Simulation summary

| compound | symmetry | system | theory | result |
|---|---|---|---|---|
| CuAu7 | Fm-3m, no. 225 | (211) surface plane | r2SCAN | surface energy 1.03 J m⁻² |
| Y2Bi2As2Se3 | P-3m1, no. 164 | - | HSE06 | calculated direct gap Eg^dir 1.56 eV |